Calculated properties

Ir3CuAl4 (I4/mmm), I4/mmm order with 42% unlike pairs
functional: r2SCAN
remark: doubtful
energy relative to the P4/mmm ordering: 5.975 meV/atom

CrVTiN3 (No. 156)
functional: MACE-MPA-0 (machine-learned potential)
V/N: 8.8 Å3/atom

Ga7P5Sb2 (No. 160), ε_biax = -0.75% in the (10-10) plane
functional: SevenNet-l3i5 (machine-learned potential)
V/N: 22.9 Å3/atom

Co9ZnGa2 (P4/mmm), at 4 GPa
functional: PBEsol
V/N: 10.8 Å3/atom

C6H8Al2O4 (No. 2)
functional: rVV10
lowest optical phonon frequency at Γ (imaginary shown as negative): 109.0 cm⁻¹

Sb2O3 (No. 186), under 12 GPa
functional: B1WC
calculated min. direct gap: 1.576 eV
50th-percentile optical transition energy: 5.959 eV
lab value: Sb2O3 (orthorhombic, Pccn) at ambient pressure: optical gap 3.3 eV

Al2CuNi3 (No. 156), (11-20) biaxial strain, ε∥ = +2.4%, ε⊥ = 0
functional: r2SCAN
average nearest-neighbour interatomic distance: 2.489 Å
minimum distance from Ni to its nearest neighbors: 2.468 Å
distance from Ni to its farthest first-shell neighbor: 2.683 Å

Al5Cu2NiIr2 (No. 8)
functional: r2SCAN
V/N: 14.2 Å3/atom

Rb2Zn3Cd5P2As4 (Fmm2), on the lattice of Cs2Zn3Cd5P2As4
functional: HSE06
average nearest-neighbour interatomic distance: 2.756 Å
mean bond length between the Rb site and its 20 nearest neighbours: 4.139 Å

GaMnZrC (No. 187)
functional: WC
remark: doubtful: it includes the strain energy of another functional's geometry
ΔHf: -0.40 eV/atom

Ru2Zr2La (No. 139)
functional: r2SCAN
remark: doubtful
mean density of states in a window of roughly ±0.2 eV centred on EF: 0.836 states/eV per atom

Mn2O3 (R-3), -2% biaxial strain in the (0001) plane
functional: LDA
magnetic moment: 1.60 μB per atom

palmierite-type Nb2Ba3O8
functional: r2SCAN
hole effective mass (harmonic mean over directions): 1.708 mₑ

Sn3S5Te (P3m1)
functional: TM
mean density of states in a window of roughly ±0.2 eV centred on EF: 0.179 states/eV per atom

Mg3Nb2S8 (C2/m)
functional: HSE06
average distance from the S site to its first coordination shell: 2.488 Å

SnLa2SrO6 (No. 146)
functional: HSE06
electron effective mass: 0.50 mₑ

thortveitite-type Mg2As2O7, uniaxially strained by +2% along [010]
functional: mTASK
lowest photon energy hν with α ≥ 10 μm⁻¹: 6.625 eV
optical reflectance for 589 nm light: 5.564 %
refractive index at 589 nm: 1.617
absorption index k at 589 nm: 0.000
refractive index at 193 nm: 1.927
absorption index k at 193 nm: 0.084

W (No. 227), (001) biaxial strain, ε∥ = +2.25%, ε⊥ = 0
functional: vdW-DF3-opt2
mean density of states in a window of roughly ±0.2 eV centred on EF: 1.436 states/eV per atom
E(ε) − E(0): 26.59 meV/atom
average in-plane normal stress (+ tensile, − compressive): 11.75 GPa

Cm3CdO4 (No. 166)
functional: LDA+U
maximum local spin moment: 6.477 μ_B

LiGeP (P63mc)
functional: evGW0@r²SCAN
calculated energy band gap: 0.99 eV

AuRuSc2 (No. 225), at the lattice parameters of Sc2RuPd
functional: r2SCAN
mean density of states in a window of roughly ±0.2 eV centred on EF: 0.521 states/eV per atom
mean magnitude of the group velocity on the Fermi surface: 6.252 10⁵ m/s
GH: 35.99 GPa
Hill-averaged Young's modulus: 100.7 GPa
elastic constant C11: 185.5 GPa
elastic constant C12: 156.4 GPa

CoPtFeMn (No. 44), uniaxially strained by -3.6% along [100]
functional: SevenNet-l3i5 (machine-learned potential)
V/N: 12.0 Å3/atom

C7H16F3NO3S (No. 2), under 1 GPa
functional: r²SCAN+D3(BJ)
electron effective mass: 1.09 mₑ

Al7Ti (No. 225)
functional: SevenNet-l3i5 (machine-learned potential)
GH: 28.04 GPa
Hill-averaged Young's modulus: 76.58 GPa
elastic constant C11: 126.5 GPa
elastic constant C12: 78.91 GPa
elastic constant C44: 31.29 GPa
νH: 0.365

TiKCs2F6 (No. 225), ε_biax = -0.75% in the (111) plane
functional: r2SCAN
remark: doubtful: the cells may be in different spin or electronic states, so their differences needn't come from the stated change
mean density of states in a window of roughly ±0.2 eV centred on EF: 0.559 states/eV per atom
E(ε) − E(0): -8.454 meV/atom

InCu3PbS4 (No. 40)
functional: PBEsol
hole effective mass (harmonic mean over directions): 0.584 mₑ
50th-percentile optical transition energy: 3.279 eV

Cu7V (No. 225)
functional: MACE-MPA-0 (machine-learned potential)
remark: without LO-TO splitting
highest phonon wavenumber at q = 0 (without LO–TO splitting): 248 cm⁻¹

YC (P-6m2)
functional: HSE06
calculated energy band gap: 0.00 eV

OsCuBa2O6 (No. 87), ε_biax = -1.5% in the (001) plane
functional: PBEsol
magnetic moment: 0.10 μB per atom

PtZr3Hf3Sb2 (No. 189)
functional: TPSS
remark: doubtful: it includes the strain energy of another functional's geometry
ΔHf: -0.75 eV/atom

FePt6Ni (P4/mmm), +3% biaxial strain in the (001) plane
functional: MACE-MPA-0 (machine-learned potential)
E(ε) − E(0): 19.27 meV/atom
average in-plane normal stress (+ tensile, − compressive): 6.333 GPa

Zn2NiIr2MnTa2 (No. 115)
functional: PET-OMat-S (machine-learned potential)
V/N: 14.3 Å3/atom